DFT results

* a-InGaZnO4 model prepared by cooling at 3 K/ps, O atom (of a hydroxyl; neighbours Ga at 1.97 Å (which has 5 O), In at 2.14 Å (5 O); H at 0.987 Å; 0.99 Å from the defect) at an O vacancy holding two H (charge +2; as one H on metal and a hydroxyl; the missing O was bonded to 3 In and 1 Zn; nearest metals In at 2.1 Å, In at 2.1 Å, In at 2.6 Å, Zn at 2.7 Å and Ga at 3.2 Å): LAK on r²SCAN geometries (remark: such values missed their lab check; a learned potential made the glass) ¹⁷O NMR quadrupolar coupling parameter C_Q -5.70 MHz, quadrupolar asymmetry parameter ηQ 0.57